Computed values

vdW-DF2 gives Al2GaN4Sc (Pmm2) a me* of 0.71 mₑ.

DFT-HSE06 gives BiKNa2O4 (I-42m) a me* of 0.56 mₑ.

DFT-r2SCAN predicts that K2Na2SeTe (P4mm) has a me* of 0.26 mₑ.

MGGAC predicts that Ba3S2Se4Sr3 (Cm) (remark: doubtful) has a me* of 0.43 mₑ.

DFT-HSE06 gives Cd3PbSeTe3 (Pmm2) a me* of 0.27 mₑ.

DFT-r2SCAN predicts that AlInLi2S3Se (P1) has a me* of 0.37 mₑ.

DFT-r2SCAN gives O8PbZr3 (P-43m) a me* of 1.06 mₑ.

r²SCAN+SOC predicts that GeSi3Sn2 (I-4m2) has a me* of 0.10 mₑ.

TASK gives Ca2H4Pd (I4/mmm) a me* of 0.26 mₑ.

DFT (LDA) predicts that Cu2MgS3SeSi (Cm) has a me* of 0.19 mₑ.

DFT-r2SCAN predicts that LuAuO2 (R-3m) has a me* of 0.61 mₑ.

DFT-PBEsol gives rock-salt NaBr (Fm-3m) a me* of 0.31 mₑ.